crystal, space group, case, method, remark, E_vac − E_F [eV], experiment
AgAuZr2, No. 99, "(110) slab, 7.4 Å slab", DFT-PBEsol, -, 4.15, -
ZnRhCa, No. 62, "(010) slab, 13.1 Å slab", DFT (LDA), -, 2.98, -
InBiS2, P21/m, "(100) surface, 12.5 Å film", DFT-r2SCAN, -, 4.54, -
Rh2In2Sn, -, "(10-10) film, about 8 Å thick (on the ordered crystal's own axes), with Pb for the outermost In", HSEsol+SOC, -, 4.34, -
PtCuAl4, C2/m, "(001) surface, 14.1 Å film", DFT-PBEsol, -, 4.53, -
LaRhSn3, I4mm, "(100) surface, 4.7 Å film", DFT-PBEsol, -, 4.24, -
PtBaGe3, No. 107, "(100) slab, 4.6 Å slab", DFT-r2SCAN, -, 3.66, -
Sn2Ta, No. 181, "(0001) slab, 12.3 Å slab", HSEsol+SOC, -, 4.34, -
Bi2BaLi4, No. 166, "(10-10) slab, 4.2 Å slab", DFT-PBEsol, "doubtful: the cells may differ in a second way, such as a distortion that only some of them made, so their differences needn't come from the stated change", 2.59, -
Al3AuRu2, No. 123, "(110) slab, 8.7 Å slab", MS0, -, 4.82, -
bct Sn, No. 139, "(101) slab, 7.7 Å slab", MVS, -, 4.01, Sn (I41/amd): work function = 4.38 eV (clean surface in vacuum)
V2Ti2CN3, No. 166, "(11-20) slab, 4.4 Å slab", DFT (LDA), -, 4.25, -